DFT results

Crystal	Space group	Case	Theory	Result
Ru3Ni2Al5	P2/m, No. 10	+0.75% biaxial strain in the (001) plane	MACE-MPA-0 (machine-learned potential)	mean atomic volume 13.2 Å^3/atom
CuGa4AlTe8	P-42m, No. 111	-	HSE06	mean atomic volume 30.4 Å^3/atom
Sn4CSi3	Amm2, No. 38	+1% biaxial strain in the (001) plane, other dimensions held	r2SCAN	DOS within ~0.2 eV of EF 0.087 states/eV per atom; strain energy 2.229 meV per atom; average of the two in-plane principal stresses (tension taken as positive) 1.529 GPa
MnAl2B2	P4/mbm, No. 127	-	HSE06	DOS within ~0.2 eV of EF 0.229 states/eV per atom; spin polarisation in the vicinity of the Fermi level -32.90 %; highest spin magnetic moment among all atomic sites 3.008 μ_B